DFT results

Crystal	Case	Method	Remark	Net s spin on the atom (in its PAW sphere) [electrons]	Net p spin on the atom (in its PAW sphere) [electrons]	Net d spin on the atom (in its PAW sphere) [electrons]
low-density amorphous InGaZnO₄ (5.53 g/cm³)	In atom (neighbours O at 2.05, 2.06, 2.08 and 2.09 Å; nearest metal In at 3.21 Å; 2.26 Å from the defect) at an O vacancy (charge +1; the missing O was bonded to 1 In, 1 Ga and 1 Zn; nearest metals Ga at 1.7 Å, Zn at 1.9 Å, In at 2.3 Å, Ga at 2.8 Å and Ga at 3.3 Å)	r²SCAN	a learned potential made the glass; this form is never the stable one in HSE06	0.006	0.004	0.003